1. clean W(110) vs. amorphous HfO₂ with 6.7 OH/nm², initial uptake of tetrakis(dimethylamido)hafnium after the inhibitor acetylacetone (enol) (100 Pa; a layer with a one-molecule gap in each cell wherever it stays), precursor at 10 Pa: transition-state theory on r²SCAN+rVV10 (no better than guessing on published processes) (remark: this method missed its lab check on sticking probabilities; first steps on ideal surfaces, not a film's selectivity; one patch of a glass that a learned potential made; the limits are for a further step that takes 1 s or no time; this approach missed its lab check on selectivity; uptake on HfO2 is rough; uptake on W(110) is rough) minimum log10 ratio of the uptake rate on W(110) to that on HfO₂ at 150 °C 3.9, minimum log10 ratio of the uptake rate on W(110) to that on HfO₂ at 250 °C 3.1, minimum log10 ratio of the uptake rate on W(110) to that on HfO₂ at 350 °C 2.5, upper bound of log_10(r_W(110)/r_HfO₂), r = uptake rate, at 150 °C 14.6, upper bound of log_10(r_W(110)/r_HfO₂), r = uptake rate, at 250 °C 12.5, upper bound of log_10(r_W(110)/r_HfO₂), r = uptake rate, at 350 °C 10.4